{"formula": "In2LaSn", "sg": "P4/mmm", "case": "Zn substituting for In, 1-in-16 replacement", "xc": "r²SCAN", "lattice constant a [Å]": 4.702, "cell parameter along the c axis [Å]": 4.900, "average of the 12 shortest interatomic distances from the doping site [Å]": 3.324, "relative change in volume per atom [%]": -0.852}
{"formula": "In3Ga2As3Sb2", "sg": "F222", "xc": "r²SCAN", "volume per atom [A^3/atom]": 28.7}
{"formula": "D019 SnTi3", "case": "Cd substituting for Sn, 1-in-6 replacement", "xc": "MACE-MPA-0 (machine-learned potential)", "ΔE_sub [eV]": 1.38}
{"formula": "Mo3S7SnTe", "sg": "P3m1", "case": "Sc substituting for Mo (site 1 of 3), 1-in-9 replacement", "xc": "DFT-LDA", "N(E) within ~0.4 eV of EF [states/eV per atom]": 0.203}
{"formula": "ZrS2Br2", "case": "neutral Zr vacancy in a sheet, 30-atom cell, from the pure elements", "xc": "r²SCAN+D3(BJ)-ATM", "remark": "doubtful: it includes the strain energy of another functional's geometry", "formation energy [eV]": 8.26}
{"formula": "Co2Ga8Mn (110)", "sg": "Cmmm", "case": "12.8 Å thick film", "xc": "GGA-PBEsol", "E_surf [J m-2]": 1.39}
{"formula": "C3MoY3", "sg": "Cmcm", "case": "La substituting for Y (site 1 of 2), 16.7% La-doped", "xc": "r²SCAN", "N(E) within ~0.4 eV of EF [states/eV per atom]": 0.375}
{"formula": "BaCaPb", "sg": "P4/nmm", "case": "(100) surface, 10.5 Å film", "xc": "GGA-PBEsol", "calculated lowest direct bandgap [eV]": 0.278}
{"formula": "HgLi2Se4Si (100)", "sg": "I-42m", "case": "8.6 Å thick film", "xc": "GGA-PBEsol", "ionization energy [eV]": 4.84}
{"formula": "La2Rh2Au", "sg": "Cmmm", "case": "(110) surface, 3.8 Å film", "xc": "r²SCAN+SOC", "remark": "doubtful: it includes the strain energy of another functional's geometry", "E_surf [J m-2]": 1.06}
{"formula": "D024 Pt3Ti", "sg": "P6_3/mmc", "case": "Ag substituting for Ti (site 1 of 2), 1-in-8 replacement", "xc": "GGA-PBEsol", "N(E) within ~0.4 eV of EF [states/eV per atom]": 0.574}
{"formula": "Au2BaGa2", "sg": "I4/mmm", "case": "neutral Ga on the Au site, 25-atom supercell, referenced to the pure elements", "xc": "r²SCAN", "formation energy [eV]": 0.08}